Simulation summary

## orthorhombic SrAg2SnSe4 (I222)
r2SCAN and r2SCAN+rVV10 results
static dielectric constant: 14

## rhombohedral Ni2AuSn4 (R-3m)
PBEsol + SOC results
resistivity rise at 300 K: 0.35 % per K
resistivity at 77 K: 2.0 μΩ cm
resistivity of 8nm wire along best of three axes at 300 K: 21 μΩ cm
current weighted mean free path at 300 K: 13 nm
Drude lifetime at 300 K: 14 fs
electronic thermal conductivity by Wiedemann Franz at 300 K: 67 W/(m K)

## monoclinic In2ThBr6 (C2/c), conduction-band electrons
r2SCAN + SOC results
Seebeck coefficient at 600 K (doping 1e+18 per cm³): -719 μV/K
Seebeck coefficient at 600 K (doping 1e+19 per cm³): -521 μV/K
Seebeck coefficient at 600 K (doping 1e+20 per cm³): -322 μV/K
Seebeck coefficient at 600 K (doping 1e+21 per cm³): -124 μV/K

## monoclinic ordered Bi2Te2.5S0.5 (Cm)
r2SCAN + SOC results
remark: The undoped crystal's own electrons and holes change the coefficient by 10 μV/K or more up to 10¹⁹ per cm³ at 300 K, up to 10²⁰ at 600 K and up to 10²⁰ at 900 K, and the second set's often at heavier doping and lower temperature too. Those values, of which some even have their sign reversed, hang on the gap, and on giving electrons and holes the same relaxation time. r2SCAN usually makes a gap too narrow. HSE06 gives these bands a gap of 0.04 eV
undoped conductivity over relaxation time (third, 300 K): 0.23 ×10¹⁸ per Ω m s
undoped conductivity over relaxation time (third, 600 K): 0.80 ×10¹⁸ per Ω m s
undoped conductivity over relaxation time (third, 900 K): 1.8 ×10¹⁸ per Ω m s